BeZnSe2 (Pmc21, #26), neutral V_Se (site 2 of 2), 32-atom host supercell, chemical potentials taken from the elemental phases / r²SCAN+rVV10 (remark: doubtful: it includes the strain energy of another functional's geometry) / E_f 3.81 eV